DFT results

We ran r2SCAN+SOC on Nb₄Mo₃Ni₂ (P-3m1, no. 164) (-2.25% uniaxial strain along [1-100]) and found that its average DOS within approximately ±0.2 eV of the Fermi level is 1.012 states/eV per atom.